{"compound": "Ba3SrSi6", "space_group": "Amm2", "method": "DFT-LDA", "remark": "doubtful: it includes the strain energy of another functional's geometry", "formation energy referenced to the Cmcm phases of Sr2Si3 and Ba2Si3 [meV/atom]": 0.173}